scalar-relativistic CCSD(T) gives an isolated neutral Zn–Xe atom pair (most stable electronic state found within the spin-unrestricted approach) (remark: unlike r2SCAN's) an excess of α over β electrons at an interatomic distance of 0.6 Å of 2 and an excess of α over β electrons at an interatomic distance of 0.7 Å of 0.00.
scalar-relativistic LDA predicts that an isolated pair of neutral O and Sr atoms (lowest electronic state found, spin-unrestricted) (remark: unlike r2SCAN's) has an excess of α over β electrons at an interatomic distance of 0.35 Å of 0.00 and an excess of α over β electrons at an interatomic distance of 0.5 Å of 0.00.
scalar-relativistic r2SCAN predicts that an isolated neutral He–Bi atom pair (most stable electronic state found within the spin-unrestricted approach) has an excess of α over β electrons at an interatomic distance of 0.35 Å of 1, an excess of α over β electrons at an interatomic distance of 0.4 Å of 1, an excess of α over β electrons at an interatomic distance of 0.45 Å of 1, an excess of α over β electrons at an interatomic distance of 0.5 Å of 1, an excess of α over β electrons at an interatomic distance of 0.6 Å of 1 and an excess of α over β electrons at an interatomic distance of 0.7 Å of 1.
scalar-relativistic r2SCAN gives an isolated neutral Cu–As atom pair (most stable electronic state found within the spin-unrestricted approach) an excess of α over β electrons at an interatomic distance of 2 Å of 2.
scalar-relativistic PBE0 predicts that an isolated neutral C–Sc atom pair (most stable electronic state found within the spin-unrestricted approach) (remark: unlike r2SCAN's) has an excess of α over β electrons at an interatomic distance of 0.15 Å of 3 and an excess of α over β electrons at an interatomic distance of 0.2 Å of 1.
scalar-relativistic r2SCAN gives an isolated neutral N–Pb atom pair (most stable electronic state found within the spin-unrestricted approach) an excess of α over β electrons at an interatomic distance of 1.8 Å of 1 and an excess of α over β electrons at an interatomic distance of 2 Å of 1.
scalar-relativistic CCSD(T) predicts that an isolated pair of neutral C and Ta atoms (lowest electronic state found, spin-unrestricted) (remark: unlike r2SCAN's) has an excess of α over β electrons at an interatomic distance of 1 Å of 1.
scalar-relativistic Hartree-Fock gives an isolated neutral B–Tc atom pair (most stable electronic state found within the spin-unrestricted approach) (remark: unlike r2SCAN's) an excess of α over β electrons at an interatomic distance of 0.8 Å of 2 and an excess of α over β electrons at an interatomic distance of 1 Å of 4.
scalar-relativistic CCSD(T) predicts that an isolated neutral Mg–Os atom pair (most stable electronic state found within the spin-unrestricted approach) (remark: unlike r2SCAN's) has an excess of α over β electrons at an interatomic distance of 1.4 Å of 0.00.
scalar-relativistic MP2 predicts that an isolated neutral Mo–Os atom pair (most stable electronic state found within the spin-unrestricted approach) (remark: unlike r2SCAN's) has an excess of α over β electrons at an interatomic distance of 0.6 Å of 2 and an excess of α over β electrons at an interatomic distance of 1.2 Å of 2.
scalar-relativistic r2SCAN gives an isolated neutral Be–Au atom pair (most stable electronic state found within the spin-unrestricted approach) an excess of α over β electrons at an interatomic distance of 1 Å of 1, an excess of α over β electrons at an interatomic distance of 1.1 Å of 1, an excess of α over β electrons at an interatomic distance of 1.2 Å of 1, an excess of α over β electrons at an interatomic distance of 1.3 Å of 1, an excess of α over β electrons at an interatomic distance of 1.4 Å of 1 and an excess of α over β electrons at an interatomic distance of 1.5 Å of 1.
scalar-relativistic ωB97M-V predicts that an isolated neutral Li–Ca atom pair (most stable electronic state found within the spin-unrestricted approach) (remark: unlike r2SCAN's) has an excess of α over β electrons at an interatomic distance of 0.7 Å of 1, an excess of α over β electrons at an interatomic distance of 1.1 Å of 1, an excess of α over β electrons at an interatomic distance of 1.2 Å of 1, an excess of α over β electrons at an interatomic distance of 1.3 Å of 1, an excess of α over β electrons at an interatomic distance of 1.4 Å of 1 and an excess of α over β electrons at an interatomic distance of 1.5 Å of 1.
scalar-relativistic r2SCAN gives an isolated pair of neutral Al and Tc atoms (lowest electronic state found, spin-unrestricted) (remark: spin-contaminated, so the true ground state's may differ) an excess of α over β electrons at an interatomic distance of 0.7 Å of 0.00, an excess of α over β electrons at an interatomic distance of 0.8 Å of 0.00 and an excess of α over β electrons at an interatomic distance of 2.2 Å of 4.
scalar-relativistic r2SCAN gives an isolated neutral Ni–Ba atom pair (most stable electronic state found within the spin-unrestricted approach) an excess of α over β electrons at an interatomic distance of 1.4 Å of 0.00, an excess of α over β electrons at an interatomic distance of 1.5 Å of 0.00, an excess of α over β electrons at an interatomic distance of 1.6 Å of 0.00, an excess of α over β electrons at an interatomic distance of 1.8 Å of 0.00 and an excess of α over β electrons at an interatomic distance of 2 Å of 0.00.
scalar-relativistic r2SCAN predicts that an isolated neutral Ga–Br atom pair (most stable electronic state found within the spin-unrestricted approach) has an excess of α over β electrons at an interatomic distance of 2 Å of 0.00.
scalar-relativistic Hartree-Fock predicts that an isolated pair of neutral Kr and Ba atoms (lowest electronic state found, spin-unrestricted) (remark: unlike r2SCAN's) has an excess of α over β electrons at an interatomic distance of 1.1 Å of 2, an excess of α over β electrons at an interatomic distance of 1.2 Å of 4, an excess of α over β electrons at an interatomic distance of 1.3 Å of 4 and an excess of α over β electrons at an interatomic distance of 1.6 Å of 0.00.
scalar-relativistic Hartree-Fock gives an isolated neutral Al–Zr atom pair (most stable electronic state found within the spin-unrestricted approach) (remark: unlike r2SCAN's) an excess of α over β electrons at an interatomic distance of 0.45 Å of 3, an excess of α over β electrons at an interatomic distance of 0.6 Å of 3, an excess of α over β electrons at an interatomic distance of 0.7 Å of 3, an excess of α over β electrons at an interatomic distance of 1 Å of 5, an excess of α over β electrons at an interatomic distance of 1.1 Å of 5 and an excess of α over β electrons at an interatomic distance of 1.8 Å of 5.
scalar-relativistic CCSD(T) predicts that an isolated neutral Rb–I atom pair (most stable electronic state found within the spin-unrestricted approach) (remark: unlike r2SCAN's) has an excess of α over β electrons at an interatomic distance of 1.4 Å of 0.00.
scalar-relativistic CCSD(T) predicts that an isolated neutral N–Nb atom pair (most stable electronic state found within the spin-unrestricted approach) (remark: less sure, as one determinant describes the pair poorly; unlike r2SCAN's) has an excess of α over β electrons at an interatomic distance of 0.8 Å of 2.
scalar-relativistic CCSD(T) gives an isolated neutral Cs–La atom pair (most stable electronic state found within the spin-unrestricted approach) (remark: unlike r2SCAN's) an excess of α over β electrons at an interatomic distance of 0.9 Å of 0.00, an excess of α over β electrons at an interatomic distance of 1 Å of 0.00, an excess of α over β electrons at an interatomic distance of 1.3 Å of 2, an excess of α over β electrons at an interatomic distance of 1.5 Å of 2, an excess of α over β electrons at an interatomic distance of 1.6 Å of 2 and an excess of α over β electrons at an interatomic distance of 1.8 Å of 2.
scalar-relativistic LDA predicts that an isolated neutral Zn–W atom pair (most stable electronic state found within the spin-unrestricted approach) (remark: unlike r2SCAN's) has an excess of α over β electrons at an interatomic distance of 1.3 Å of 2.
scalar-relativistic r2SCAN predicts that an isolated neutral Li–Rh atom pair (most stable electronic state found within the spin-unrestricted approach) has an excess of α over β electrons at an interatomic distance of 0.35 Å of 0.00, an excess of α over β electrons at an interatomic distance of 0.4 Å of 0.00, an excess of α over β electrons at an interatomic distance of 0.45 Å of 0.00, an excess of α over β electrons at an interatomic distance of 0.5 Å of 0.00, an excess of α over β electrons at an interatomic distance of 0.6 Å of 0.00 and an excess of α over β electrons at an interatomic distance of 0.7 Å of 0.00.
scalar-relativistic r2SCAN predicts that an isolated pair of neutral Pd and Sn atoms (lowest electronic state found, spin-unrestricted) has an excess of α over β electrons at an interatomic distance of 0.35 Å of 4, an excess of α over β electrons at an interatomic distance of 0.4 Å of 4, an excess of α over β electrons at an interatomic distance of 0.45 Å of 2, an excess of α over β electrons at an interatomic distance of 0.5 Å of 6, an excess of α over β electrons at an interatomic distance of 0.7 Å of 2 and an excess of α over β electrons at an interatomic distance of 0.8 Å of 2.
scalar-relativistic r2SCAN predicts that an isolated pair of neutral Zr and Ta atoms (lowest electronic state found, spin-unrestricted) has an excess of α over β electrons at an interatomic distance of 1.4 Å of 1, an excess of α over β electrons at an interatomic distance of 1.5 Å of 1 and an excess of α over β electrons at an interatomic distance of 1.6 Å of 1.
scalar-relativistic r2SCAN gives an isolated neutral He–As atom pair (most stable electronic state found within the spin-unrestricted approach) an excess of α over β electrons at an interatomic distance of 2.2 Å of 3, an excess of α over β electrons at an interatomic distance of 2.4 Å of 3, an excess of α over β electrons at an interatomic distance of 2.6 Å of 3, an excess of α over β electrons at an interatomic distance of 2.8 Å of 3 and an excess of α over β electrons at an interatomic distance of 3 Å of 3.
scalar-relativistic ωB97M-V predicts that an isolated neutral Ag–Pb atom pair (most stable electronic state found within the spin-unrestricted approach) (remark: unlike r2SCAN's) has an excess of α over β electrons at an interatomic distance of 0.6 Å of 3.
scalar-relativistic CCSD(T) predicts that an isolated neutral Rb–Tl atom pair (most stable electronic state found within the spin-unrestricted approach) (remark: unlike r2SCAN's) has an excess of α over β electrons at an interatomic distance of 0.6 Å of 2.
scalar-relativistic LDA gives an isolated neutral W–Au atom pair (most stable electronic state found within the spin-unrestricted approach) (remark: unlike r2SCAN's) an excess of α over β electrons at an interatomic distance of 1.4 Å of 3, an excess of α over β electrons at an interatomic distance of 1.5 Å of 3 and an excess of α over β electrons at an interatomic distance of 1.6 Å of 3.
scalar-relativistic Hartree-Fock gives an isolated neutral In–Xe atom pair (most stable electronic state found within the spin-unrestricted approach) (remark: unlike r2SCAN's) an excess of α over β electrons at an interatomic distance of 0.8 Å of 5.
scalar-relativistic Hartree-Fock gives an isolated neutral Ar–Pb atom pair (most stable electronic state found within the spin-unrestricted approach) (remark: unlike r2SCAN's) an excess of α over β electrons at an interatomic distance of 0.45 Å of 4.
scalar-relativistic r2SCAN gives an isolated neutral Lu–Os atom pair (most stable electronic state found within the spin-unrestricted approach) an excess of α over β electrons at an interatomic distance of 1.2 Å of 1, an excess of α over β electrons at an interatomic distance of 1.3 Å of 1, an excess of α over β electrons at an interatomic distance of 1.4 Å of 1, an excess of α over β electrons at an interatomic distance of 1.5 Å of 1, an excess of α over β electrons at an interatomic distance of 1.6 Å of 1 and an excess of α over β electrons at an interatomic distance of 1.8 Å of 1.
scalar-relativistic ωB97M-V gives an isolated neutral Be–Pt atom pair (most stable electronic state found within the spin-unrestricted approach) (remark: unlike r2SCAN's) an excess of α over β electrons at an interatomic distance of 0.2 Å of 0.00 and an excess of α over β electrons at an interatomic distance of 0.25 Å of 0.00.